crystal & symmetry & system & theory & remark & energy difference ΔE with respect to the Pm-3m phase [meV per atom] \\
\hline
orthorhombic BaTiO$_{3}$ & - & - & r2SCAN meta-GGA & - & -8.41 \\
CsPbBr3 & I4/mcm & - & PET-OMAD-S (machine-learned potential) & - & -17.69 \\
cesium lead fluoride CsPbF$_{3}$ & Amm2 & - & DFT (PBEsol) & doubtful: it includes the strain energy of another functional's geometry & -5.79 \\
cubic PbHfO$_{3}$ & Pm-3m & optimization started from an orthorhombic Pmmm cell & DFT (PBE) & doubtful: it includes the strain energy of another functional's geometry & -0.01 \\